- ScRhAu₂ (P4/mmm), -1.5% [110] uniaxial strain: HSE06 (remark: without LO-TO splitting) highest-frequency Γ mode without LO–TO splitting 222 cm⁻¹
- HfTi₂N₂ (Immm), P = 5 GPa: HISS (remark: without LO-TO splitting) highest-frequency Γ mode without LO–TO splitting 665 cm⁻¹